Compound	Symmetry	Method	Volume [A^3/atom]
Cu3Co4O7	P-3m1	r²SCAN+U	10.1